| Formula | Symmetry | Theory | Result |
|---|---|---|---|
| GaAl4Sb5 | I-4m2 | PBEsol | frequency of the lowest Γ-point optical mode (negative values denote imaginary frequencies) 46.76 cm-1 |
| TiCo4Al5 | P4/mmm | OFR2 | average volume per atom 12 Å3/atom |